DFT results

crystal; symmetry; case; method; result
Sc₄CSb₂; I4/mmm; neutral vacant Sc site (14-fold site), supercell of 35 atoms; r2SCAN+D3(BJ)-ATM; electronic DOS in a window of about ±0.4 eV centered on the Fermi energy 0.649 states/eV per atom
L10 MnAl; -; Nb substituting for Al, 6.25% Nb substitution; hybrid DFT (HSE06); "electronic DOS in a window of about ±0.4 eV centered on the Fermi energy 0.394 states/eV per atom; spin polarization P close to the Fermi level -35.21 %; net spin magnetic moment per cell 57.78 Bohr magnetons; max. atomic spin moment m_s 3.980 Bohr magnetons"
Nb₁₀Mo; C2/m; neutral vacant Nb site (site 2 of 5), supercell of 33 atoms; DFT (r2SCAN); electronic DOS in a window of about ±0.4 eV centered on the Fermi energy 1.211 states/eV per atom
HfCu₄Zn₄; I4/mmm; Ga substituting for Zn, 1-in-12 replacement; r2SCAN+SOC; electronic DOS in a window of about ±0.4 eV centered on the Fermi energy 0.318 states/eV per atom